PBEsol run on HfSn3Zr4C2 (Fmmm, orthorhombic) finished: ΔHf = 0.0 eV per atom
r2SCAN run on La3Sb2Te (P-3m1, trigonal) finished: phonon-limited basal-plane resistivity at 300 K = 24.98 μΩ-cm, c-axis electron-phonon resistivity at 300 K = 27.56 μΩ-cm, electron-phonon coupling parameter = 0.199, mean free path le of conduction electrons at 300 K = 11.39 nm
HISS+SOC run on Ba2LuPO6 (Fm-3m, cubic), -0.8% biaxial strain in the (001) plane finished: calculated energy gap = 7.1 eV
PBEsol run on CaCuAgSi2 (I-4m2) finished: calculated energy gap = 0.0 eV
HSE06 run on CaZrSb2 (Cm) finished: average DOS within approximately ±0.4 eV of the Fermi level = 0.230 states/eV per atom
PET-OMat-S (machine-learned potential) run on ZnSbTe (Pmn21) finished: volume = 27 A^3/atom
rev-vdW-DF2 run on BaSrI2Cl2 (R3m) finished: ΔHf = -2.4 eV per atom
PBEsol run on AgIn2PSe2 (I-4m2, tetragonal), -1% biaxial strain in the (001) plane finished: volume = 26 A^3/atom